Simulation summary

HfSnS3Se (Cm), -2.4% uniaxial strain along [010] by r2SCAN+D3(BJ) -> longest Se bond length in the first coordination shell 2.675 Å, average transverse strain 0.550 %